the reaction BH3* → BH2* + H* on Ru(0001) precovered with 11.8 F per nm², 1.02 nm² cell by harmonic transition-state theory on RPBE//rev-vdW-DF2 (remark: the barrier may be too high, as the path starts above the reactants' lowest state) → log10(k_rev/s⁻¹) at 300 °C, per site at unit coverages 1.4
elementary step *CH3OH → *CH3O + *H on Rh(211) in the presence of 1.7 adsorbed MeCp per nm², A = 1.78 nm² by RPBE//rev-vdW-DF2 (remark: the layer has a lower arrangement that the search missed; the clean surface's cell may differ in width) → TS energy shift, covered minus clean surface, gas-referenced 0.09 eV
amorphous oxide with a metal composition of In:Ga:Zn = 1:3:6, O atom (bonded to 1 In, 1 Ga and 2 Zn; to 1 Ga and 2 Zn without the defect; 3.55 Å from the defect) at interstitial H (charge -1; as a hydroxyl; nearest metals Zn at 2.5 Å, Ga at 2.5 Å, Zn at 2.5 Å, Ga at 2.7 Å and Zn at 3.0 Å) by LAK on r2SCAN geometries (remark: such values missed their lab check; a learned potential made the glass; metals trap two of the electrons, and in HSE06 such forms are almost never as stable as charge +1; includes a lasting rearrangement of the glass) → oxygen-17 quadrupolar coupling C_Q -2.28 MHz
N at a subsurface interstitial site of the Si-terminated C49-TiSi2(021) surface, axes a < c < b, the most weakly bound atom of an adsorbed layer of 9.8 N atoms/nm² (8 per cell), with the others left on the surface, most stable site up to 2.37 Å deep by RPBE on rescaled rev-vdW-DF2 geometries (remark: the same calculation in rev-vdW-DF2 missed its lab check on pure metals; the real surface would probably be partly covered by its own adatoms; the layer reconstructs the surface, and other reconstructions may be lower; a whole plane shifted sideways, so it may depend on the slab's size; reference state: metastable, as a structure with one of the layer's atoms under the surface lies lower) → energy difference ΔE with respect to N at the surface adsorption site -0.22 eV
amorphous indium-gallium oxide (1:1 In:Ga), Ga atom (bonded to 5 O at 1.88 to 1.98 Å), defect-free quenched configuration #7 by LAK on r2SCAN geometries (remark: such values missed their lab check; a learned potential made the glass) → gallium-71 quadrupolar coupling C_Q 8.3 MHz
reaction MoO2Cl2* → MoO2Cl* + Cl* on Si-terminated Mo3Si(110) precovered with 3.7 N(CH3)2 per nm², A = 1.35 nm² by harmonic transition-state theory on optB88-vdW//rev-vdW-DF2 (remark: the same calculation in rev-vdW-DF2 missed its lab check on clean surfaces' barriers; the layer rearranges into a higher form than its reference, and a lower one may exist; the search may have missed a lower arrangement of the layer; may be too fast, as any rise to the separated fragments isn't counted) → log10 of the forward rate coefficient in s⁻¹ at 200 °C 6.3, log10 of the forward rate coefficient in s⁻¹ at 300 °C 7.4, log10 of the forward rate coefficient in s⁻¹ at 400 °C 8.2, common logarithm of the reaction probability per surface collision from the gas phase at 300 °C, layer blocking not included 0.0
trimethylsilylated amorphous SiO2 (2.1 OSi(CH3)3 nm⁻², 2.1 OH nm⁻²), etch step (*O)3Si(OH) + HF(g) + H2O(g) → (*O)2SiF(OH) + *OH + H2O(g) (HF breaking the Si-O back bond, with H2O as the proton's relay), Si center with Si-O distances of 1.60, 1.61, 1.62 and 1.65 Å before reaction, 1.61 Å bond cleaved, 1.45 nm² simulation cell by RPBE//r2SCAN+rVV10 (remark: not checked against measurements; one patch of a glass that a learned potential made; one site of one small amorphous model) → total binding energy of the two coadsorbed reactants relative to the free molecules and surface (negative if bound) -0.57 eV, reaction energy ΔEr (free reactants → free products) 1.38 eV, overall reaction energy at the best site identified (reactants and products both separated) -0.65 eV
amorphous indium-zinc oxide (1:3 In:Zn), Zn atom (bonded to 4 O; 3.67 Å from the defect) at interstitial H (charge -1; as a hydroxyl; nearest metals Zn at 2.3 Å, Zn at 2.4 Å, Zn at 2.5 Å, Zn at 2.5 Å and Zn at 2.5 Å) by r²SCAN (remark: not checked against measurements; a learned potential made the glass; it may ionize in a larger cell; metals trap two of the electrons, and in HSE06 such forms are almost never as stable as charge +1; without the cell's charged background, about 0.2 eV higher per unit of positive charge; with the core hole its sign may differ) → initial-state ΔBE(Zn 1s) vs. the Zn mean in the defect-free film 0.29 eV, initial-state contribution to the Zn 1s binding energy shift, referenced to the same atom with no defect present 0.08 eV